Computed values

compound & symmetry & functional & V_zz(Sb) [×10²¹ V/m²] & η of the EFG at Sb & magnitude of the Sb quadrupole coupling constant [MHz] & max. NQR freq. (Sb) [MHz] \\
\hline
hexagonal PtCa6Sb2 & P-62m, no. 189 & r2SCAN+rVV10 & -0.44 & 0.00 & 5.83 & 1.75 \\